Computed values

(11$\bar{2}$0) KZnP surface (space group P6$_{3}$/mmc), 6.1 Å slab by HSE06 hybrid DFT -> electron affinity 2.6 eV
RbNaO (space group P4/nmm), (100) surface, 4.0 Å film by WC -> electron affinity 1.2 eV
(11$\bar{2}$0) strontium hexafluorotitanate surface (space group R$\bar{3}$m), 14.3 Å slab by DFT-LDA -> electron affinity 4.9 eV
ScOCl, I substituting for Cl in a sheet, 1 in 8 by DFT (PBEsol) (remark: doubtful) -> electron affinity 3.9 eV
InAlAsSb (space group Pmn21), (100) surface, 19.5 Å film by r2SCAN meta-GGA -> electron affinity 3.9 eV
(100) TlSe-type In$_{0.5}$Ga$_{0.5}$Se surface, 4.1 Å slab by r2SCAN meta-GGA -> electron affinity 5.3 eV
H$_{2}$Cd$_{2}$O$_{3}$, neutral missing O atom (6-fold site) in a sheet, 28 atoms per supercell by HISS -> electron affinity 1.0 eV
Ba2MgB2S6 (space group C2/m), (100) surface, 5.0 Å film by DFT-LDA -> electron affinity 2.4 eV
ordered PtSe$_{1.4}$Te$_{0.6}$ (space group Cm), 2D sheet, layer count 1 by DFT-LDA (remark: doubtful) -> electron affinity 4.7 eV
(100) barium thioaluminate surface (space group P4/nbm), 3.8 Å slab by DFT (PBEsol) -> electron affinity 2.8 eV
(100) Cd$_{2}$ZnTe$_{3}$ surface (space group C2), 13.5 Å slab by HISS+SOC -> electron affinity 3.6 eV
(110) SrAuP surface (space group P2$_{1}$3), 9.3 Å slab by HSE06 hybrid DFT -> electron affinity 1.7 eV
(010) InAl$_{2}$AsSb$_{2}$ surface (space group Imm2), 19.4 Å slab by TASK -> electron affinity 3.7 eV
HfPt$_{4}$S$_{4}$Se$_{6}$ (space group C2/m), 2D sheet, layer count 2 by N12 -> electron affinity 4.5 eV
LaLuO3 (space group P3m1), (11-20) surface, 7.5 Å film by HSE06@PBE -> electron affinity 1.1 eV
(100) BaLaNO surface (space group Pca2$_{1}$), 11.1 Å slab by optB88-vdW -> electron affinity 0.7 eV
(010) thallium(I) fluoride surface (space group Pmmn), 13.3 Å slab by HSE06 hybrid DFT -> electron affinity 2.0 eV
(110) B$_{2}$CS surface (space group I$\bar{4}$2d), 5.8 Å slab by DFT-LDA -> electron affinity 4.5 eV
HfSn$_{4}$S$_{9}$Se (space group Cm), 2D sheet, layer count 1 by SG4 -> electron affinity 5.5 eV
HgB$_{2}$C$_{8}$N$_{8}$ (space group P$\bar{3}$m1), 2D sheet, layer count 2 by rVV10 -> electron affinity 5.4 eV
(100) AgBiSTe surface (space group P4/nmm), 4.7 Å slab by r2SCAN meta-GGA -> electron affinity 4.3 eV
TiSe (space group Pnma), (110) surface, 7.5 Å film by r2SCAN meta-GGA -> electron affinity 3.8 eV
Hf$_{2}$TiSnS$_{8}$ (space group C2/m), 2D sheet, layer count 2 by HISS -> electron affinity 5.6 eV
In$_{3}$GaSe$_{3}$S, neutral missing Se atom (site 3 of 3) in a sheet, 32 atoms per supercell by HISS (remark: doubtful) -> electron affinity 4.2 eV